| crystal | space group | method | remark | magnetization M [Bohr magnetons per atom] |
|---|---|---|---|---|
| Zr₃PbN | Cmcm | r²SCAN | - | 0.00 |
| SrCd3O4 | Cmmm | HSE | - | 0.00 |
| ScIn7N8 | Cm | r²SCAN | - | 0.00 |
| Mg2Ir5AlB2 | P4/mbm | r²SCAN | - | 0.00 |
| Ba₃Al₂O₆ | I4/mmm | r²SCAN | - | 0.00 |
| Rh31Zn | Pm-3m | r²SCAN | - | 0.00 |
| Mg₂VO₄ | I4₁/amd | r2SCAN+U | the magnetic order is undecided | 0.14 |
| Ti3RuO8 | Immm | r2SCAN+rVV10 | - | 0.00 |
| CaSnF₆ | R3̄ | r2SCAN+rVV10 | - | 0.00 |
| Os3Ir | Fm-3m | r²SCAN | - | 0.14 |
| Ag8OsV7F48 | R-3 | r²SCAN | the magnetic order is undecided | 0.05 |
| TiSi | P63/mmc | r²SCAN | - | 0.00 |
| NaBi₃Se₅ | C2/m | r2SCAN+rVV10 | - | 0.00 |
| Hf₂TaAlC₂ | P6₃/mmc | r²SCAN | - | 0.00 |
| Zr₂CuAl | Fm3̄m | r²SCAN | - | 0.00 |
| MgAg₆Zn₆ | Immm | r²SCAN | - | 0.00 |
| YTa₄₄B₉₀ | C2/m | r²SCAN | - | 0.00 |
| NbIn₃₁Sn₁₆S₁₆ | P2 | r2SCAN+rVV10 | the magnetic order is undecided | 0.03 |
| FeAl15Sn8O32 | P1 | r²SCAN | the magnetic order is undecided | 0.09 |
| PdAu₂ | C2/m | r2SCAN+rVV10 | - | 0.00 |
| Sc₉In₃N₂ | P3̄m1 | r2SCAN+rVV10 | the magnetic order is undecided | 0.18 |
| TiV₃O₉ | P2₁/c | r2SCAN+U | the magnetic order is undecided | 0.08 |
| Mg₁₅Zn | P6̄m2 | r²SCAN | - | 0.00 |
| Y₂CS | R3̄m | HSE | - | 0.00 |
| BaPt5 | P6/mmm | r2SCAN+rVV10 | - | 0.00 |
| Mo8Ga41 | R-3 | r²SCAN | - | 0.00 |
| HfNbSi | I4/mmm | r²SCAN | - | 0.00 |
| PbBi₃S₆ | Cmc2₁ | r2SCAN+rVV10 | - | 0.00 |
| Mg3ZnSe4 | I-42m | r²SCAN | - | 0.00 |
| Si24Se47S | P1 | rev-vdW-DF2 | - | 0.00 |
| Ca2Ga2O5 | Pbca | r²SCAN | - | 0.00 |
| ZrNi₃Si₂ | C2/m | r²SCAN | - | 0.00 |